First-principles data

When the reaction O-Ni(iPr-amd)* + N2H4 → O-Ni(NHNH2)* + HiPr-amd (co-reactant's ligand exchange; following O-H* + Ni(iPr-amd)2 → O-Ni(iPr-amd)* + HiPr-amd; the grafted Ni is bonded to one O and one OH of the surface; iPr-amd = N,N'-diisopropylacetamidinato) on α-cristobalite SiO2(101) with 4.9 single Si-OH groups per nm² (cell cross-section 1.63 nm² parallel to the surface) is calculated with r2SCAN+rVV10 (remark: the reference surface isn't in its lowest form; the reference surface relaxed to a lower form; the surface rearranged as it relaxed), the d(Ni-N) of the new bond, product is 1.77 angstrom.
We ran r2SCAN+rVV10 on the reaction H2S(g) → S(surface) + H2(g) on rearranged bare-surface C54-TiSi2(001) with 0.6 S atoms per nm² adsorbed (simulation cell with a 1.57 nm² cross-section parallel to the surface) (remark: not checked against measurements; a rebuilt layer, which a real surface needn't reach) and found that its average ΔE of reaction over the coverage range from zero to the present coverage is -2.19 eV.
When a Ga atom (bonded to 4 O at 1.84 to 1.90 Å) in amorphous In-Ga-Zn oxide (In:Ga:Zn = 2:3:1) (defect-free, quenched sample 5) is calculated with HSE06 on r2SCAN geometries (remark: such values missed their lab check; a learned potential made the glass), the gallium-71 quadrupolar coupling C_Q is -15.7 MHz.
We ran PBEsol on HSE06 geometries on a Ni-on-Si substitution in disilicon dinitride oxide (space group Cmc21) (charge -1, spin 3/2, about C1 symmetry, nucleus: Si with 1 O at 1.63 Å and 3 N at 1.68 to 1.73 Å, 3.0 Å from the atom with the most spin) (remark: the isotropic part lacks core polarization) and found that its ²⁹Si isotropic hyperfine coupling constant is 1.11 MHz and its ²⁹Si anisotropic HFCC A_aniso (A∥ = A_iso + 2A_aniso) is -0.42 MHz.